Q: What does GGA-PBEsol give for vacancy-compensated N-doped tetragonal HfO2 (P42/nmc), with N on 3.12% of anion sites and vacancies on 1.56% of O sites (Hf32O61N2 cell, energetically most favorable orientation of this phase when held to the polar phase's (001) plane at -2% equibiaxial strain) (remark: the same calculation in r2SCAN+rVV10 missed its lab check; the tetragonal cell is distorted, and is tetragonal only on average)?
A: The ΔE vs. polar Pca21 film is 44.2 meV per formula unit.

Task: estimate the HSE06 on r2SCAN+rVV10 geometries result for vacancy-compensated Sr-doped Hf0.5Zr0.5O2 (monoclinic, P21/c) with 3.12% Sr on cation sites and 1.56% vacancies on O sites (+2% biaxial strain relative to the polar phase's (001) plane, lowest-energy orientation for this phase, one Zr16Hf15SrO63 SQS cell) (remark: not checked against measurements).
Answer: ΔE vs. polar Pca21 film -81.6 meV per formula unit